{"compound": "CdZn2S3", "space_group": "P3m1, trigonal", "system": "at 1.5 GPa", "method": "DFT-HSE06", "a-axis lattice constant [Å]": 3.904, "c-axis length [Å]": 9.668, "theoretical density [g cm⁻³]": 4.416, "avg. NN distance r_NN [Å]": 2.360, "average S-site bond length (4 nearest neighbors) [Å]": 2.402}